DFT results

When Ca3TeO6 in R-3 (absolute temperature 600 K) is calculated with r2SCAN, the κ_lat is 4.4 W/m·K, the isotopically pure lattice thermal conductivity is 4.4 W/m·K, the lattice contribution to the thermal conductivity with 100 nm grains is 3.3 W/m·K, the lattice component of thermal diffusivity is 1.6 mm²/s, the C_V/V is 2.74 MJ/(m³ K) and the heat-capacity-weighted anharmonic linewidth-to-frequency ratio in percent is 3.1.
We ran r2SCAN+U on SrVO3 in P2_1/m (absolute temperature 600 K) and found that its κ_L along a is 2.3 W/m·K, its κ_L along b is 3.4 W/m·K and its κ_L,c is 1.7 W/m·K.